Ca₄AgZn (P4/mmm) was studied in r²SCAN, where its room-temperature resistivity equals 18 μΩ-cm.